barium digermanate (Cmce) by DFT (r2SCAN) → shear elastic modulus 63 GPa, Young's modulus of elasticity 159 GPa
Ti6C5 (C2/m) by DFT (r2SCAN) → shear elastic modulus 173 GPa, Young's modulus of elasticity 409 GPa
La5B4N9 (Pbcm) by DFT (r2SCAN) → ρ_calc 6.01 g/cm3, energy relative to competing phases 3 meV/atom, cohesive energy 6.43 eV atom⁻¹ [lab value: La5B4N9 (orthorhombic): density = 6 g/cm³ (single crystal, X-ray density)]
BaGa2Sb2O7 (R32) by hybrid DFT (HSE06) → calculated band gap 4.4 eV
Cu2ZnSiTe2Se2 (C2) by HSE06, of the electrons alone, at long wavelengths → birefringence δ 0.093, refractive index n 2.837
Li4Ba3Sn8 (C2/m) by DFT (r2SCAN) → ρ_calc 5.39 g/cm3, energy relative to competing phases -6 meV/atom, cohesive energy 3.16 eV atom⁻¹, density of states at the Fermi level 0.14 per eV per atom
Fe6RhGe (P4/mmm) by DFT (r2SCAN) → largest atomic magnetic moment 2.93 Bohr magnetons, μ0M 2.05 T, spin polarization ratio at the Fermi energy (absolute value) 42 %, E(lowest non-FM order) − E(FM) 120 meV per magnetic atom
AlSiP3 (Pnma), reaction: uptake_O2 by the RPA on a reaction (on r²SCAN's orbitals, with some energies from r²SCAN) (remark: from its rivals) → RPA-calculated energy liberated on incorporation of O2 9.03 eV per molecule
Ti2GeN (P63/mmc) by DFT (PBEsol) → ρ_calc 6.07 g/cm3, energy relative to competing phases -10 meV/atom, density of states at the Fermi level 0.50 per eV per atom
Cu2CdGeTe3Se (Cm) by hybrid DFT (HSE06) → calculated minimum direct band gap 0.71 eV, calculated fundamental gap including spin–orbit effects 0.50 eV
Cd3ZnS4 (P-43m) by DFT (r2SCAN) → magnetization M 0.0 μB per atom
KCdGeAs2 (P-1) by r²SCAN+rVV10 → ρ_calc 4.79 g/cm3, energy relative to competing phases -23 meV/atom, cohesive energy 2.88 eV atom⁻¹
Li2Mg3Si2 (P42mc), gap: own, wavelength: 589, thickness: 500 by r²SCAN with independent particles and r²SCANh's gap, at long wavelengths → long-wavelength refractive index (IPA) 3.687, independent-particle birefringence Δn in the long-wavelength limit 0.002
Cu3Mg2AsO6 (R-3c) by DFT (r2SCAN) → cell volume per atom 11 Å³ per atom
Ba2Pb3O8 (C2/m) by hybrid DFT (HSE06) → calculated band gap 2.5 eV
Ho3ScO6 (R-3) by Boltzmann equation in r²SCAN → proportion of κL due to wave-like phonon tunnelling at 300 K (Boltzmann equation, r2SCAN) 2.97 %, lattice thermal conductivity anisotropy ratio κ_max/κ_min at 300 K (BTE, r2SCAN) 1.14, smallest eigenvalue of the κL tensor at 300 K (r2SCAN-BTE) 11.36 W/m·K, average frequency-normalised phonon linewidth at 300 K (Boltzmann transport, r2SCAN) 1.45 %, avg. lattice thermal conductivity (LTC) at 300 K with the r2SCAN meta-GGA 12.43 W/m·K